Simulation summary

crystal & functional & net Bader charge of the adsorbate [e] & work function change upon adsorption at one adsorbate per 0.97 nm² [eV] & highest-frequency harmonic mode of the adsorbate [cm-1] \\
\hline
SiH$_{2}$F adsorbate on Ru/Si-terminated RuSi(110) in the CsCl structure & rev-vdW-DF2 & 0.10 & 0.17 & 2126 \\